Calculated properties

We ran GGA-PBEsol on a (001) film of Ir2O2F3 (about 11 Å thick (on the ordered crystal's own axes)) and found that its lattice constant a is 4.653 angstrom, its lattice parameter b is 6.654 angstrom, its mean distance to the closest neighbouring atom is 1.948 angstrom and its separation of the outermost nuclei along the surface normal is 10.95 angstrom.